Calculated properties

Formula, Space group, System, Theory, Remark, Result
rubidium fluorosulfite, #11, "(001) in-plane biaxial strain of +2%, no out-of-plane cell relaxation", PBEsol+D3, -, "energy relative to the unstrained cell 2.955 meV/atom; mean in-plane stress, positive in tension 1.248 GPa"
BaHf4O12PbSr2, #139, (001) plane strained biaxially by +0.5%, r2SCAN, -, "energy relative to the unstrained cell 0.779 meV/atom; mean in-plane stress, positive in tension 1.996 GPa"
Cd3Mg4S4Se3, R3m, -1.2% biaxial strain in the (11-20) plane, PET-OMat-S (machine-learned potential), -, "energy relative to the unstrained cell 1.823 meV/atom; mean in-plane stress, positive in tension -0.943 GPa"
MoSSe, -, "2D sheet, +1.5% in-plane biaxial strain", GFN1-xTB (tight binding), -, "energy relative to the unstrained cell 4.381 meV/atom; mean in-plane stress, positive in tension 1.433 N/m"
Mo3W4, #42, "(001) in-plane biaxial strain of -1.5%, no out-of-plane cell relaxation", PET-OMAD-S (machine-learned potential), -, "energy relative to the unstrained cell 14.31 meV/atom; mean in-plane stress, positive in tension -10.21 GPa"
R8 Si, R-3, +0.5% uniaxial strain along [0001], Stillinger-Weber (force field), -, "energy relative to the unstrained cell 0.083 meV/atom; uniaxial stress, positive in tension 0.264 GPa"
orthorhombic tridymite (silica), #20, -1.5% strain applied along the [010] axis, PET-OMAD-S (machine-learned potential), -, "energy relative to the unstrained cell 0.633 meV/atom; uniaxial stress, positive in tension -0.897 GPa"
Ga4In4SSe7, #156, (0001) plane strained biaxially by +0.75%, SevenNet-l3i5+D3(BJ) (machine-learned potential), -, "energy relative to the unstrained cell 0.833 meV/atom; mean in-plane stress, positive in tension 0.655 GPa"
lautite (CuAsS), Pnma, -1% biaxial strain in the (001) plane, PET-OMAD-S (machine-learned potential), -, "energy relative to the unstrained cell 0.985 meV/atom; mean in-plane stress, positive in tension -0.837 GPa"
In6Sn, #12, (001) plane strained biaxially by -0.75%, PBEsol, doubtful, energy relative to the unstrained cell 0.870 meV/atom
Fe3Ni5Pt4, #47, -1.2% strain applied along the [001] axis, EAM (force field), -, "energy relative to the unstrained cell 0.393 meV/atom; uniaxial stress, positive in tension -0.837 GPa"
InSc2AlN4, P-4m2, -2.25% uniaxial strain along [100], MACE-MPA-0 (machine-learned potential), -, "energy relative to the unstrained cell 3.300 meV/atom; uniaxial stress, positive in tension -3.446 GPa"
scandium aluminate, #12, -1.5% strain applied along the [100] axis, PET-OMat-S+D3(BJ) (machine-learned potential), -, "energy relative to the unstrained cell 1.468 meV/atom; uniaxial stress, positive in tension -2.726 GPa"
hexagonal boron nitride, -, (0001) plane strained biaxially by -1%, LDA, -, "energy relative to the unstrained cell 6.494 meV/atom; mean in-plane stress, positive in tension -11.94 GPa"
S2Se2TeZn5, #160, "(0001) in-plane biaxial strain of +1.6%, no out-of-plane cell relaxation", PBEsol, -, "energy relative to the unstrained cell 4.708 meV/atom; mean in-plane stress, positive in tension 2.270 GPa"
CoGe2HfSi2, #160, (11-20) plane strained biaxially by -3%, PBE, doubtful, energy relative to the unstrained cell 22.75 meV/atom
hexagonal cadmium telluride, #186, +1.5% strain applied along the [1-100] axis, PBEsol, -, "energy relative to the unstrained cell 0.897 meV/atom; uniaxial stress, positive in tension 0.611 GPa"
Ta3W4, #146, "+4.5% shear, axes [1-100] and [11-20]", PET-MAD-S 1.6 (machine-learned potential), -, energy relative to the unstrained cell 9.063 meV/atom; shear stress 3.961 GPa
MgO4Zn3, #156, (11-20) plane strained biaxially by -0.5%, MACE-MPA-0 (machine-learned potential), -, "energy relative to the unstrained cell 0.339 meV/atom; mean in-plane stress, positive in tension -0.872 GPa"
In3P2As, Cm, "-3% biaxial strain in the (001) plane, other dimensions held", PBEsol, -, "energy relative to the unstrained cell 23.81 meV/atom; mean in-plane stress, positive in tension -5.116 GPa"
Cd13Fe, #12, "ε = +3% along [010], all other strain components zero", PET-OMat-S (machine-learned potential), -, "energy relative to the unstrained cell 3.022 meV/atom; uniaxial stress, positive in tension 1.450 GPa"
calcite-type sodium nitrate, -, "+2.25% shear, axes [0001] and [11-20]", LDA, -, energy relative to the unstrained cell 0.409 meV/atom; shear stress 0.460 GPa
Co2NiRuSi8, #12, (010) plane strained biaxially by +1%, SevenNet-0 (machine-learned potential), -, "energy relative to the unstrained cell 0.516 meV/atom; mean in-plane stress, positive in tension 0.534 GPa"
cubic cesium tin bromide, #221, (001) plane strained biaxially by +2.4%, PBEsol, doubtful, energy relative to the unstrained cell 7.157 meV/atom